First-principles data

## amorphous SiO2 with 4.1 OH per nm², reaction O-H* + Mo(NtBu)2(NMe2)2 → O-Mo(NtBu)2(NMe2)* + HNMe2 (Mo(NtBu)2(NMe2)2 = bis(tert-butylimido)bis(dimethylamido)molybdenum) at a full inhibitor layer of (dimethylamino)trimethylsilane (bound by SiMe3(NMe2) + H* → SiC3H9* + C2H7N; 2.8 per nm²), 1.45 nm² cell, gas at 10 Pa
transition-state theory on r2SCAN+rVV10 results
remark: not checked against measurements; one patch of a glass that a learned potential made; the slab has a lower form; with estimated vibrations
lg(r_net / s⁻¹) per site, competing pathways excluded, T = 150 °C: -26.4
lg(r_net / s⁻¹) per site, competing pathways excluded, T = 250 °C: -22.9
lg(r_net / s⁻¹) per site, competing pathways excluded, T = 350 °C: -20.5